Computed values

Compound & Case & Method & Average Bader charge per P atom [e] & Average Bader charge per Hf atom [e] & Average Bader charge per Zr atom [e] & Average Bader charge per O atom [e] \\
\hline
Hf$_{0.5}$Zr$_{0.5}$O$_{2}$ in the monoclinic P21/c structure, cation sublattice 12.5% occupied by P and 3.12% vacant to compensate the dopant charge & fully relaxed, single Zr$_{14}$Hf$_{13}$P$_{4}$O$_{64}$ SQS & r²SCAN+rVV10 & 3.80 & 2.72 & 2.68 & -1.38 \\